Calculated properties

compound; system; theory; remark; intrinsic coercive field from the maximum slope of the switching path, forward [MV/cm]; intrinsic coercive field from max. dE/dP along the path, backward switching [MV/cm]
polar orthorhombic (Pca21) Hf0.5Zr0.5O2 with Gd on 6.25% of the cation sites and compensating vacancies on 1.56% of the O sites; uniform switching with polar-spacer interchange, (111) film, ε_biax = 0%, one quasirandom Hf15Zr15Gd2O63 cell; r2SCAN+rVV10; "this method missed its lab check; real films switch at far lower fields"; 10.9; 7.8